DFT results

compound; case; method; remark; vacuum work function [eV]
CBiO3; neutral carbon vacancy in a sheet, 40-site supercell; r²SCAN+D4; doubtful; 5.06